Simulation summary

Compound & Symmetry & Case & Method & Remark & Result \\
\hline
Cd2HgZnTe4 & Amm2 & - & r²SCAN & - & lattice constant a 4.572 Å; lattice constant b 9.122 Å; lattice constant c 12.88 Å \\
Co$_{2}$PdNi$_{2}$ & R$\bar{3}$m & - & TM & - & calculated band gap 0.00 eV \\
BaBePH & P3m1 & (11$\bar{2}$0) slab, 17.9 Å film & HISS & - & ionization potential 4.26 eV \\
Mg2Au4AgAl & R-3m & - & GGA-PBEsol & without LO-TO splitting & highest zone-center phonon 271 cm-1 \\
indium vanadate (InVO$_{4}$) & - & (001)-oriented film, about 7 Å thick, with S for the outermost O & mTASK & - & magnetic moment 0.11 μB/atom \\
InGa$_{3}$PAs$_{3}$ & Pmm2 & lead at the gallium position (Pb$_\text{Ga}$) (next to 3 As and 1 P), 1 in 12 & GGA-PBEsol & - & substitution energy 1.69 eV \\
MgCd$_{2}$S$_{3}$ & Cmc2$_{1}$ & (010) slab, 3.5 Å film & HSE & - & ionization potential 6.60 eV \\
K2SBr6 & Fm-3m & - & PBEsol+D3(BJ) & doubtful & hole mass (harmonic mean over directions) 0.819 m_e \\
Ga$_{3}$Al$_{2}$N$_{4}$P & Cm & neutral aluminum-on-gallium antisite (Al$_\text{Ga}$) (site 1 of 3), 30-atom cell, from the pure elements & AM05 & doubtful: it includes the strain energy of another functional's geometry & formation energy -1.25 eV \\
MgHgS2 & Pna21 & - & AM05 & doubtful: it includes the strain energy of another functional's geometry & formation energy -0.79 eV/atom \\
CaCu$_{4}$Zn$_{4}$ & - & (101)-oriented film, about 11 Å thick (on the ordered crystal's own axes), with Mn for the outermost Cu & HSE & - & calculated band gap 0.00 eV \\
HgBiAs & R3m & (11$\bar{2}$0) slab, 6.0 Å film & HSE12s+SOC & doubtful: this k-mesh is coarse for a metal & ionization potential 4.63 eV \\
TiNb$_{4}$ & C2/m & (001) slab, 8.3 Å film & r²SCAN & - & work function 3.55 eV \\
Nb$_{3}$W$_{4}$Mo & P4/mmm & neutral tungsten-on-niobium antisite (W$_\text{Nb}$) (site 1 of 2), 32-atom cell & GGA-PBEsol & - & density of states within about 0.4 eV of the Fermi level 0.479 states/eV per atom \\
BaPtPdIn2 & P4/nmm & - & r²SCAN & - & lattice constant a 4.795 Å; lattice constant c 10.69 Å \\
CrPt$_{5}$ & P4/mmm & - & r²SCAN+rVV10 & doubtful: it includes the strain energy of another functional's geometry & formation energy -0.14 eV/atom \\